Task: estimate the r2SCAN-L result for Au2AgCuIn2 in P-4m2.
Answer: E_f 0.0 eV/atom

Q: What does r2SCAN+rVV10 give for CoNiAl2 in P4/mmm?
A: The E_f is -0.6 eV/atom.

Task: estimate the DFT-PBEsol result for BaCaOS in P63mc.
Answer: E_f -2.4 eV/atom

Q: What does OFR2 give for LaGa3Al in I4mm?
A: The E_f is -0.5 eV/atom.